DFT results

Within PET-MAD-S 1.6 (machine-learned potential), AgCuHgGeS4 in I-4 is found to have a mean atomic volume of 21.5 Å3/atom. Within rVV10, C16H11ClO in P1 (+2.25% uniaxial strain along [010], other dimensions held) (remark: doubtful) is found to have an electron band mass of 6.87 mₑ. INaO₆Pt in P312 was studied in r2SCAN meta-GGA, where its electron band mass equals 1.74 mₑ. Within PET-OMat-S (machine-learned potential), Pd3In in Fm-3m is found to have an elastic stiffness c11 of 124.2 GPa, an elastic stiffness c12 of 146.4 GPa and an elastic stiffness c44 of 82.64 GPa. Within vdW-DF-C09, TaSe2 in R3m (at 6 GPa) is found to have an elastic stiffness c13 of 42.08 GPa, an elastic stiffness c33 of 156.8 GPa, an elastic stiffness c44 of 32.48 GPa and a Poisson's ratio from the Hill-averaged bulk and shear moduli of 0.278. CoMo₄Rh in F4̄3m (on the lattice of Cr4CoRh) was studied in DFT (PBEsol), where its B_0 equals 652 GPa. Within PBEsol+SOC, Al₃Ni₃RuTi in Amm2 is found to have an average DOS within approximately ±0.2 eV of the Fermi level of 0.623 states/eV per atom. AlSbSe in P2₁/m was studied in rev-vdW-DF2, where its electron band mass equals 0.62 mₑ. Within HSE06 hybrid DFT, Ag₃Pt in Pm3̄m (at 4 GPa) is found to have a computed band gap E_g of 0.00 eV. Al₂GeLa₂Pb₃ in P3m1 (+0.8% uniaxial strain along [11-20]) was studied in HSE06 hybrid DFT, where its mean atomic volume equals 28.4 Å3/atom. GeTe₂ in P4₁2₁2 was studied in HSE06 hybrid DFT, where its computed smallest direct gap equals 1.759 eV and its directionally averaged hole effective mass (harmonic mean) equals 0.457 mₑ. C6H8N2O3 in C2/c (at 1.5 GPa) was studied in r²SCAN+rVV10 (remark: doubtful), where its electron band mass equals 3.68 mₑ. Experimentally, unstrained Eu2O3 (Ia-3) has a band gap of 4.5 eV. Eu₂O₃ in P3̄m1 (on the lattice of Lu2O3) was studied in r2SCAN meta-GGA, where its computed band gap E_g equals 0.16 eV. Within DFT (PBEsol), MnPt₂ in Pnma is found to have an average DOS within approximately ±0.4 eV of the Fermi level of 0.705 states/eV per atom and a highest spin moment of any atom of 3.516 Bohr magnetons. Within PET-OMAD-S (machine-learned potential), Ag₄Ca₃In₂ in C2/m is found to have a mean atomic volume of 23.6 Å3/atom. Ge₆H₂₂N₂O₆P₂ in P2₁/c was studied in PBE0, where its computed smallest direct gap equals 5.486 eV. Within r2SCAN meta-GGA, CoFe2Ni5 in Cmmm is found to have a computed band gap E_g of 0.00 eV. scheelite SrWO4 in I41/a (-3.6% biaxial strain in the (110) plane, other dimensions held) was studied in DFT (PBEsol), where its average in-plane stress (tensile positive) equals -7.077 GPa. CaGeTe₂ in P4/mmm was studied in PET-OMAD-S (machine-learned potential), where its isotropic shear modulus μ (Hill approximation) equals 25.91 GPa, its Young's modulus (Voigt–Reuss–Hill average) equals 63.95 GPa, its elastic stiffness c11 equals 75.35 GPa, its elastic stiffness c12 equals 39.97 GPa, its elastic stiffness c13 equals 4.76 GPa and its elastic stiffness c33 equals 111.0 GPa. BeCd₃S₂Te₂ in R3m was studied in SG4, where its elastic stiffness c44 equals 11.85 GPa, its Poisson's ratio from the Hill-averaged bulk and shear moduli equals 0.357, its longitudinal wave speed c_L in a polycrystal equals 3.787 km s⁻¹, its aggregate shear-wave velocity V_S equals 1.784 km s⁻¹ and its Debye temperature from elastic wave velocities equals 201.3 K. CoFe₃NiPt in P4mm was studied in PBEsol+DMFT, where its maximum long-time d-shell magnetic moment in the paramagnetic phase equals 2.496 Bohr magnetons and its largest instantaneous d-shell moment m_inst equals 2.736 Bohr magnetons. Within PET-MAD-S 1.6 (machine-learned potential), C₂Lu₃ in P3̄m1 (on the lattice of Sc3C2) (remark: doubtful: it relaxed to a cell whose proportions differ from the given one's by over 8%) is found to have a B_0 of 123 GPa. Within HSE06 hybrid DFT, MnSb₂Sc in P3̄m1 is found to have a net magnetic moment μ of 1.03 Bohr magnetons per atom. 1T-NbSe₂ was studied in LAK (remark: doubtful: it includes the strain energy of another functional's geometry), where its formation energy equals -0.85 eV atom⁻¹. C₁₈H₄F₄N₄O₄ in P1̄ was studied in r²SCAN+D3(BJ) (remark: doubtful), where its directionally averaged hole effective mass (harmonic mean) equals 5.619 mₑ. PdPt₄ in C2/m (at 8 GPa) was studied in r2SCAN meta-GGA, where its lattice parameter a equals 9.152 Å, its b equals 2.755 Å, its unit-cell edge length c equals 6.750 Å, its mass per unit volume equals 19.89 g cm⁻³, its mean nearest-neighbor separation equals 2.738 Å and its minimum first-shell coordination distance d_min of Pd equals 2.747 Å. Within r2SCAN meta-GGA, Ti2NbMn3 in P4/mmm is found to have a lattice parameter a of 2.998 Å, a unit-cell edge length c of 8.962 Å, a mass per unit volume of 7.285 g cm⁻³, a mean nearest-neighbor separation of 2.588 Å, a minimum first-shell coordination distance d_min of Nb of 2.600 Å and a longest center-to-vertex distance in the Nb coordination polyhedron of 2.600 Å. Within DFT-LDA, PPt₅Zn in P4/mmm (at 2.5 GPa) is found to have an average DOS within approximately ±0.2 eV of the Fermi level of 0.457 states/eV per atom. Within DFT (PBEsol), BiCa₂InS₅ in Cmc2₁ (at 2 GPa) is found to have a directionally averaged hole effective mass (harmonic mean) of 0.645 mₑ. CuIrMgZn in Pmmm was studied in TPSS, where its average DOS within approximately ±0.2 eV of the Fermi level equals 0.280 states/eV per atom and its ⟨v_F⟩ equals 6.914 10⁵ m/s. Within PBEsol+DMFT, Fe₂Ga₄Sc in I4/mmm (at 6 GPa) is found to have a maximum long-time d-shell magnetic moment in the paramagnetic phase of 1.185 Bohr magnetons, a largest instantaneous d-shell moment m_inst of 2.022 Bohr magnetons and a QP mass enhancement of 2.888. CoFePt₂ in Pmmm was studied in PET-OMat-S (machine-learned potential) (remark: without LO-TO splitting), where its highest-frequency Γ mode without LO–TO splitting equals 250 cm^-1.